Computed values

PBE run on Cu in Fm-3m, (110) surface, 8.7 Å film finished: density of states within about 0.2 eV of the Fermi level = 0.283 states/eV per atom